DFT results

At the RPBE level, Al substituting for Ge in Ba2Ge (space group Pnma) (1 in 8) (remark: doubtful) shows a net spin moment of the cell of 0.390 μB and a largest spin moment on one atom of 0.025 μB.